When near-interface H interstitial in the o-Hf0.5Zr0.5O2(100)/a-Al2O3 stack (6.5 Å into the orthorhombic Hf0.5Zr0.5O2 from interface 1, bonded to 1 O at charge +1, bonded to 1 Hf + 1 Zr at charge -1) is calculated with TASK (remark: one site in one model; shallow levels aren't counted; its depth differs with its charge), the q_stable at E_F = E_VBM of orthorhombic Hf0.5Zr0.5O2 is 1 e and the equilibrium defect charge state for E_F at the orthorhombic Hf0.5Zr0.5O2 CBM is -1 e.